Hf2Ta3Si4 [P21/c] by PET-MAD-S 1.6 (machine-learned potential) => compression modulus 167 GPa
PtCu5Ni [P1] by r²SCAN => theoretical density 11.38 g cm⁻³, mean nearest-neighbour distance 2.517 Å, cell parameter a 4.425 Å, unit-cell edge length b 4.439 Å, c-axis lattice parameter 4.452 Å, mean bond length at the Ni site for 12-fold coordination 2.556 Å